Computed values

- GaNbS4 (space group P2/m, #10), -1.5% biaxial strain in the (100) plane: HSE03 (remark: doubtful: the step to a band edge, which was taken from another method's bands, may not hold here) theoretical band-gap energy 0.00 eV
- AuCu2I3 (space group P3m1, #156), +1.2% uniaxial strain along [11-20]: PBE+D4 theoretical band-gap energy 0.45 eV
- Ge3Hf3N8 (space group P-6): GGA-PBE theoretical band-gap energy 1.50 eV
- LaYTe6 (space group Amm2, #38), +2.4% biaxial strain in the (001) plane, other dimensions held: PBE+D3(BJ) theoretical band-gap energy 0.00 eV